DFT results

## SiTeS in I2_12_12_1, No. 24
r2SCAN results
ΔH_f: -0.4 eV/atom

## Li7Pt2As3 in P3m1, No. 156
r2SCAN results
ΔH_f: -0.7 eV/atom